Calculated properties

We ran DFT (r2SCAN) on La2YGa2 in P4/mbm and found that its average Bader charge of La is 1.14 e, its average Bader charge of Y is 0.94 e and its average Bader charge of Ga is -1.61 e.

When RbPuV2O8 in C2/m is calculated with r2SCAN shifted to the HSE06 gap, the theoretical blueshift of the absorption onset from the bandgap is 0.19 eV, the direct-transition absorption onset at α = 10 × 10⁴ cm⁻¹ is 3.98 eV, the α at 589 nm (direct transitions only) is 0.00 per μm and the ideal solar conversion efficiency of a 0.5 micron thick PV cell without phonon-assisted absorption is 6.4 %.